Computed values

According to HSE06 on r2SCAN+rVV10 geometries, a vacancy of O at the head-to-tail 90° domain wall on (011) in polar orthorhombic (Pca21) HfO2 (a twin that exchanges b and c, by the operation (a,c,b), charge +2, defect at (0.25, 0.75, 0.75) of the non-polar parent's cell, 3-fold O site, one defect per 74 Å² of wall) (remark: not checked against measurements; the periodic cell distorts the wall's potential step; a lower state, in which the wall leaves or distant rows reverse, isn't counted; the wall slides freely from some places; uncorrected for its images' field, which can attract the wall) has a defect binding energy at the domain wall, where positive values favour binding of 0.795 eV. According to r2SCAN+rVV10, B in place of Al paired with Sc in place of Al at the 180° domain wall on (21-30) in wurtzite AlN (an IDB* with a kink every 2½ cells, whose step moves those kinks, charge 0, defect at (0.333, 0.667, 0) and (-0.333, 0.333, -0.5) of the non-polar parent's cell, one defect per 82 Å² of wall) (remark: not checked against measurements) has a defect binding energy at the domain wall, where positive values favour binding of 0.160 eV and an abs(E_domain 1 − E_domain 2) of the defect of 0.096 eV. According to LDA on r2SCAN+rVV10 geometries, scandium replacing gallium paired with oxygen replacing nitrogen at the 180-degree domain wall on (10-10) in wurtzite GaN (zigzag polarity-inversion boundary IDB*, defect charge +1, crystal coordinates (0.333, 0.667, 0) and (0.333, 0.667, -0.5) on the nonpolar parent's axes, one defect per 99 Å² of interface) (remark: not checked against measurements; uncorrected for its images' field, which can attract the wall) has a defect binding energy at the domain wall, where positive values favour binding of -0.017 eV and an abs(E_domain 1 − E_domain 2) of the defect of 0.308 eV. According to r2SCAN on r2SCAN+rVV10 geometries, N in place of O at the 180° domain wall on (010) in polar orthorhombic (Pca21) HfO2 (with the tetragonal pattern kept and the polar layers in register, charge -1, defect at (0.25, 0.75, 0.25) of the non-polar parent's cell, 3-fold O site, one defect per 53 Å² of wall) (remark: not checked against measurements; the wall is held partway through a step, so it depends on the defects' spacing; uncorrected for its images' field, which can attract the wall) has a defect binding energy at the domain wall, where positive values favour binding of 0.110 eV. At the r2SCAN on r2SCAN+rVV10 geometries level, a vacancy of O at the 180° domain wall on (100) in tetragonal PbTiO3 (with a and b clamped to SrTiO3, charge +2, defect at (0.5, 0.5, 0) of the non-polar parent's cell, one defect per 145 Å² of wall) (remark: not checked against measurements; uncorrected for its images' field, which can attract the wall) shows a defect binding energy at the domain wall, where positive values favour binding of 0.333 eV and an abs(E_domain 1 − E_domain 2) of the defect of 0.001 eV. At the r2SCAN on r2SCAN+rVV10 geometries level, wz-ZnO with V_O at the 180° DW on (21-30) (IDB* with kinks 2.5 u.c. apart, migration step = shift of the existing kinks, q = +2, A_wall = 89 Å² per defect) (remark: not checked against measurements; uncorrected for its images' field, which can attract the wall) shows a defect binding energy at the domain wall, where positive values favour binding of 0.242 eV and an abs(E_domain 1 − E_domain 2) of the defect of 0.000 eV. According to PBEsol on r2SCAN+rVV10 geometries, H impurity replacing O at the 180° DW on (010) in the polar o-phase (Pca2_1) of HfO2 (+1 charge state, 3-coordinated O site, defect position (0.25, 0.75, 0.25) in the nonpolar parent cell, 1 defect/53 Å² of wall, tetragonal mode changing sign across the wall with polar layers in register, local Pbca structure) (remark: not checked against measurements; uncorrected for its images' field, which can attract the wall) has a defect binding energy at the domain wall, where positive values favour binding of 0.001 eV and an abs(E_domain 1 − E_domain 2) of the defect of 0.000 eV. According to r2SCAN+rVV10, a head-to-tail 90° (011) domain wall in Pca2_1 Hf0.5Zr0.5O2 containing the La_Hf–V_O defect complex (a twin that exchanges b and c, by the operation (a,c,b), cations ordered in planes that alternate along a, charge +1, defect at (0, 0, 0) and (0.25, -0.25, -0.25) of the non-polar parent's cell, 3-fold O site, one defect per 75 Å² of wall) (remark: not checked against measurements; the periodic cell distorts the wall's potential step; the wall slides freely from some places; uncorrected for its images' field, which can attract the wall) has a defect binding energy at the domain wall, where positive values favour binding of 0.612 eV.